Pa2Os3Si [R-3m]
functional: r2SCAN
field gradient Vzz (Si): -1.90 ×10²¹ V/m²
field gradient's asymmetry (Si): 0.00

BaGa2LaPd2 [P-3m1]
functional: r2SCAN
field gradient Vzz (Ba): -11.7 ×10²¹ V/m²
field gradient's asymmetry (Ba): 0.00
quadrupole coupling size (Ba): 66.8 MHz
highest NQR line (Ba): 33.4 MHz
field gradient Vzz (La): -5.49 ×10²¹ V/m²
field gradient's asymmetry (La): 0.00

Ce2Rb2Se6Zr [C2/m]
functional: r²SCAN+rVV10
field gradient Vzz (Rb): -4.16 ×10²¹ V/m²
field gradient's asymmetry (Rb): 0.21
quadrupole coupling size (Rb): 13.4 MHz
highest NQR line (Rb): 6.77 MHz
field gradient Vzz (Zr): -0.78 ×10²¹ V/m²
field gradient's asymmetry (Zr): 0.79

Co10LaY [Pmmm]
functional: r2SCAN
field gradient Vzz (La): 12.1 ×10²¹ V/m²
field gradient's asymmetry (La): 0.48
quadrupole coupling size (La): 60.5 MHz
highest NQR line (La): 12.7 MHz
field gradient Vzz (Y): 8.11 ×10²¹ V/m²
field gradient's asymmetry (Y): 0.37

C8H24N4P4 [I41/a]
functional: r²SCAN+rVV10
field gradient Vzz (P): 1.01 ×10²¹ V/m²
field gradient's asymmetry (P): 0.39
field gradient Vzz (N): 5.71 ×10²¹ V/m²
field gradient's asymmetry (N): 0.36
quadrupole coupling size (N): 2.82 MHz
highest NQR line (N): 2.37 MHz

CaPt2As2 [P4/nmm]
functional: r2SCAN
field gradient Vzz (Ca): -0.05 ×10²¹ V/m²
field gradient's asymmetry (Ca): 0.00
quadrupole coupling size (Ca): 0.047 MHz
highest NQR line (Ca): 0.010 MHz

Ag2In2La [I4/mmm]
functional: r2SCAN
field gradient Vzz (In): -8.19 ×10²¹ V/m²
field gradient's asymmetry (In): 0.00
quadrupole coupling size (In): 153 MHz
highest NQR line (In): 25.5 MHz

C24H34Cl2N4NiO4P2S4 [P-1]
functional: r²SCAN+rVV10
field gradient Vzz (Ni): -19.6 ×10²¹ V/m²
field gradient's asymmetry (Ni): 0.16
quadrupole coupling size (Ni): 76.6 MHz
highest NQR line (Ni): 38.5 MHz
field gradient Vzz (P): -3.56 ×10²¹ V/m²
field gradient's asymmetry (P): 0.48

FeNi2Ta [P4/mmm]
functional: r2SCAN
field gradient Vzz (Ni): -2.42 ×10²¹ V/m²
field gradient's asymmetry (Ni): 0.35
quadrupole coupling size (Ni): 9.49 MHz
highest NQR line (Ni): 4.84 MHz

B2TeO5 [C2/c]
functional: r²SCAN+rVV10
field gradient Vzz (Te): -43.3 ×10²¹ V/m²
field gradient's asymmetry (Te): 0.20

Sr2Rh3Zn [R-3m]
functional: r2SCAN
field gradient Vzz (Sr): -0.06 ×10²¹ V/m²
field gradient's asymmetry (Sr): 0.00
quadrupole coupling size (Sr): 0.421 MHz
highest NQR line (Sr): 0.070 MHz
field gradient Vzz (Rh): -7.11 ×10²¹ V/m²
field gradient's asymmetry (Rh): 0.14

Ge4Ir3PdY2 [P-4m2]
functional: r2SCAN
field gradient Vzz (Y): 4.04 ×10²¹ V/m²
field gradient's asymmetry (Y): 0.29
field gradient Vzz (Pd): 3.93 ×10²¹ V/m²
field gradient's asymmetry (Pd): 0.00
quadrupole coupling size (Pd): 62.7 MHz
highest NQR line (Pd): 18.8 MHz